crystal; symmetry; system; method; result
Co₂Fe₂NiPt; P4mm; -1.2% equibiaxial strain in (001); DFT-PBE; "average DOS within approximately ±0.2 eV of the Fermi level 0.769 states/eV per atom; spin polarization around the Fermi energy -58.35 %; largest on-site spin moment 2.811 μB; ΔE vs. the undeformed cell 2.015 meV/atom; mean in-plane normal stress in the tension-positive convention -1.802 GPa"
SSe₅Sn₃; P3m1; -; PET-OMat-S+D3(BJ) (machine-learned potential); ΔHf -0.40 eV/atom